{"formula": "low-density a-InGaZnO4 (ρ = 5.24 g/cm³)", "case": "Zn atom (neighbours O at 1.91, 1.96 and 2.07 Å; H at 1.59 Å; nearest metal Zn at 2.85 Å; 1.59 Å from the defect) at an O vacancy holding one H (charge -1; as H on metal; the missing O was bonded to 1 Ga and 2 Zn; nearest metals Zn at 1.6 Å, Ga at 1.7 Å, Zn at 2.1 Å, Zn at 2.8 Å and Zn at 3.7 Å)", "xc": "r2SCAN", "remark": "such values missed their lab check; a learned potential made the glass; it may ionize in a larger cell; metals trap two of the electrons, and in HSE06 such forms are almost never as stable as charge +1", "C_Q (e²qQ/h) of ⁶⁷Zn [MHz]": 21.2, "EFG asymmetry parameter η": 0.09}